Calculated properties

compound, symmetry, system, theory, remark, result
F2Li5NaTe2, I4/mmm, -, WC, -, formation energy -1.84 eV/atom
Ag2MgSiTe4, I-42m, -, mTASK, -, hole mass (harmonic mean over directions) 0.365 m_e
MoS8VW2, Imm2, -, optB88-vdW, doubtful, density of states within about 0.4 eV of the Fermi level 0.288 states/eV per atom
Au8Ir(110) surface, I4/mmm, 6.1 Å thick film, PBEsol, -, density of states within about 0.2 eV of the Fermi level 0.646 states/eV per atom
PdRh4V5, P4/mmm, -, optB88-vdW, doubtful: it includes the strain energy of another functional's geometry, formation energy -0.33 eV/atom
GdCu2Si2, I4/mmm, "(100) surface, 4.0 Å film", TM, -, work function 4.04 eV
ordered Zr0.5Ti1.5Si, Fmm2, -, TM, doubtful: it includes the strain energy of another functional's geometry, energy of mixing from Zr2Si and Ti2Si in the I4/mcm structure 36.28 meV/atom
Ag2SnTiS4, Pmn21, -, r2SCAN, doubtful, hole mass (harmonic mean over directions) 1.265 m_e
Ag2HgSnSe4, Pmn21, "Sb substituting for Ag, 1 in 8", PBEsol, doubtful, substitution energy 0.95 eV
IrSiTi, Pnma, "neutral Ti vacancy, 24-atom simulation cell, with respect to the elemental phases", PET-MAD-S 1.6 (machine-learned potential), -, formation energy 3.42 eV
Li3MnPt4Sn4, P-43m, -, HSE12s, not the ground state, magnetic moment 0.35 μB/atom
potassium trichloronickelate(II), C2/m, -, PBEsol+DMFT, -, largest lasting moment of a d shell in the paramagnet 1.895 μB; largest instantaneous moment of a d shell 1.925 μB
Ag2FeGeSe4, Pm, "Sb-on-Ge substitution, sublattice concentration 1/4", HSE12, -, calculated widest gap near the Fermi level 0.643 eV; calculated gap between filled and empty levels 0.643 eV; net spin moment of the cell 1 μB; largest spin moment on one atom 3.647 μB
Al2BaTe4(100) surface, P4/nbm, 16.9 Å thick film, r2SCAN+D3(BJ), -, ionization potential 5.76 eV
Al3As3Ga5P5, Pm, "Se-on-P substitution (site 5 of 5), sublattice concentration 1/10", HSE06, doubtful: it includes the strain energy of another functional's geometry, substitution energy 0.67 eV
LaNiSc2(110) surface, P4/mmm, 6.9 Å thick film, PBEsol, -, work function 3.12 eV